Simulation summary

Q: What does r²SCAN+rVV10 give for gadolinium replacing hafnium paired with a vacancy of oxygen at the 180-degree domain wall on (100) in polar orthorhombic (Pca21) Hf0.5Zr0.5O2 (wall reversing the tetragonal pattern but preserving polar-layer alignment, cations ordered in alternating c planes, one defect pair per 51 Å² of wall, overall charge +1, nonpolar parent-cell positions (0, 0, 0) and (0.25, -0.25, 0.25), oxygen site with 3-fold coordination)?
A: The shortest bond of Gd (at its best place at the wall) is 2.16 Å, the Bader charge of Gd (at its best place at the wall) is 2.19 e, the shortest bond of Gd (in its preferred domain) is 2.13 Å and the Bader charge of Gd (in its preferred domain) is 2.17 e.